First-principles data

Calculations on Hf2PdSi2 [Immm] (at 3 GPa) with r²SCAN+D3(BJ) yield a density of states within about 0.2 eV of the Fermi energy of 0.476 states/eV per atom.
With r2SCAN, we obtain for CsLuO2 [P63/mmc] (on the lattice of RbLuO2) a computed E_g^dir of 3.401 eV.
With PBEsol, we obtain for MnHgS2 [Pmc21, #26] (remark: not the ground state) a formation energy of -0.31 eV per atom.
Calculations on InAlPAs [P3m1] (at 1 GPa) with PBEsol yield a computed E_gap of 1.25 eV.
With PBEsol, we obtain for HfWN [P31m, #157] a formation energy of -0.89 eV per atom.
With r2SCAN, we obtain for CaPtMnSi2 [I-4m2, #119] a lowest optical-branch frequency at the BZ center (negative for an imaginary mode) of 118.8 cm-1.
With r2SCAN, we obtain for Al5P2As3 [I-4m2] (on the lattice of Ga5P2As3) a mean nearest-neighbour distance of 2.410 angstrom and an average Al-site bond length (4 nearest neighbors) of 2.416 angstrom.
With WC, we obtain for CsSr2F5 [I4/mmm, #139] (remark: doubtful) a hole effective mass m_h* harmonically averaged over directions of 3.443 m_0.
With PBEsol+U, we obtain for BeCdZn2Te4 [R3m, #160] a volume per atom of 27.7 Å^3/atom.
Calculations on NbZn2Ga [P4/mmm, #123] (-2.25% axial strain along [100] at fixed cross-section) with HSE06 yield a computed E_gap of 0.00 eV.
With PET-MAD-S 1.6 (machine-learned potential), we obtain for BaAu2PbTe4 [I222] a lowest optical-branch frequency at the BZ center (negative for an imaginary mode) of 17.90 cm-1.
Calculations on BaSr3Zn2 [P4mm] (+1% uniaxial strain along [001]) with PBEsol+D3(BJ) yield a volume per atom of 34.4 Å^3/atom.
With PET-OMat-S (machine-learned potential), we obtain for HfBC [P63/mmc] a c44 of 150.5 GPa, a Poisson's ratio ν_H in the Hill approximation of 0.230, a longitudinal sound velocity v_l (polycrystalline) of 6.051 km s⁻¹, a transverse wave speed c_T in a polycrystalline solid of 3.584 km s⁻¹ and a Θ_D (elastic) of 559.0 K.
Calculations on Ca2ScAuO6 [Fm-3m, #225] with HSE06 yield a lowest optical-branch frequency at the BZ center (negative for an imaginary mode) of -226.3 cm-1.
With PET-OMat-S (machine-learned potential), we obtain for LaCo2SiGe [I4mm, #107] a compression modulus of 107 GPa.
Calculations on CaSiAs2 [I-42d, #122] with PBEsol yield a volume per atom of 23.3 Å^3/atom.